At the HSE06 hybrid DFT level, Se_{O} in Ba1 Bi2 O6 [P-31m, No. 162] (1-in-18 replacement) shows a theoretical maximum bandgap in the neighbourhood of the Fermi energy of 1.666 eV and a theoretical HOMO-LUMO energy gap ΔEHL of 1.666 eV. Measurements on undoped Ba1 Bi2 O6 (P-31m) find an optical gap of 1.93 eV (diffuse reflectance).
According to DFT (PBEsol), Al1 Mg2 Zn2 [P4/mbm, No. 127] has a lowest zone-centre optic mode frequency (negative when imaginary) of 81.44 cm⁻¹.
According to DFT (PBEsol), a (1 0 0)-oriented surface of Ba1 Sr2 Zn4 [Immm, No. 71] (8.8 Å thick film) has an E_surf of 0.59 J/m2.
According to LAK, neutral V_{As} (site 4 of 5) in Al5 As5 Ga1 Sb1 [Pm, No. 6] (vs. pure elements, 48 atoms/cell) (remark: doubtful: it includes the strain energy of another functional's geometry) has an E_form of 4.49 eV.
At the vdW-DF-C09 level, FeCo5 [P4/mmm] shows a density of electronic states g(E) within roughly 0.2 eV on either side of the Fermi level of 1.120 states/eV per atom, a spin polarisation near the Fermi level of -57.91 % and a largest local spin magnetic moment μ_spin of 2.379 Bohr magnetons.
At the DFT-LDA level, YNbAsO [P4/nmm] shows a density of electronic states g(E) within roughly 0.4 eV on either side of the Fermi level of 0.423 states/eV per atom.
At the DFT (PBEsol) level, a (0 1 0)-oriented surface of Cu3 In2 Pd4 [C2/m, No. 12] (6.0 Å thick film) shows an E_vac − EF of 4.73 eV.
According to r2SCAN meta-GGA, a neutral Al-on-Sc antisite in ScTiAl6 [P4/mmm] (32-atom cell, from the pure elements) has an E_form of 2.71 eV.